Simulation summary

1. C14H14Br4Hg2S2 (C2/c): r²SCAN+rVV10 calculated VBM–CBM gap 2.98 eV
2. AgFeOSe (P4/nmm, #129): HSE06 calculated VBM–CBM gap 0.49 eV
3. C12H10Dy2O16 (P-1): HSE06 (remark: 4f levels left out) calculated VBM–CBM gap 4.70 eV
4. V2Ni8Ir (C2/m, #12): r2SCAN calculated VBM–CBM gap 0.00 eV
5. Mg30CrVO32 (P4/mmm): HSE06 calculated VBM–CBM gap 2.79 eV
6. LaYS2 (R3m): HSE06 calculated VBM–CBM gap 0.00 eV
7. MnGa2Br4Cl4 (C2/m): HSE06 calculated VBM–CBM gap 4.47 eV
8. Tl6SeI4 (P4/mnc, #128): r²SCAN+rVV10 calculated VBM–CBM gap 1.67 eV; vs experiment: band gap 1.86 eV (tetragonal, direct)
9. ThNiSn (F-43m): HSE06 calculated VBM–CBM gap 0.56 eV
10. Ca3YPu2N6 (C2/m, #12): r2SCAN calculated VBM–CBM gap 0.00 eV
11. Pd8Bi2S (Immm): HSE06 calculated VBM–CBM gap 0.00 eV
12. Rb3B6O10Cl (R3m, #160): HSE06 calculated VBM–CBM gap 6.86 eV